Lu6As3Sb2Bi (C2/m, monoclinic)
functional: SevenNet-0 (machine-learned potential)
lowest optical phonon at the zone centre (negative if imaginary): 36.42 cm⁻¹

Au2PbGa2 (P63/mmc, hexagonal)
functional: MACE-MPA-0 (machine-learned potential)
lowest optical phonon at the zone centre (negative if imaginary): 22.36 cm⁻¹

MnPtGe (P63/mmc)
functional: SevenNet-l3i5 (machine-learned potential)
lowest optical phonon at the zone centre (negative if imaginary): -63.92 cm⁻¹

LaPtAsO (P4/nmm, tetragonal)
functional: MACE-MPA-0 (machine-learned potential)
lowest optical phonon at the zone centre (negative if imaginary): 57.72 cm⁻¹

Ba2Si3O8 (P21), +1.5% biaxial strain in the (001) plane, other dimensions held
functional: DFT-r2SCAN
lowest optical phonon at the zone centre (negative if imaginary): 43.15 cm⁻¹
mean electronic relative permittivity: 2.649
long-wavelength refractive index (mean over directions): 1.628
experimental value: unstrained Ba2Si3O8 (orthorhombic): refractive index 1.62 (single crystal, at 589 nm, least principal value)

Co3Cu2Ni (C2/m, monoclinic)
functional: EAM (force field)
lowest optical phonon at the zone centre (negative if imaginary): 126.8 cm⁻¹

Ti3Ru2Al (P4/mmm, tetragonal)
functional: DFT-HSE06
lowest optical phonon at the zone centre (negative if imaginary): 129.0 cm⁻¹

BiSbSe2Te (R-3m)
functional: PET-OMat-S+D3(BJ) (machine-learned potential)
lowest optical phonon at the zone centre (negative if imaginary): 22.74 cm⁻¹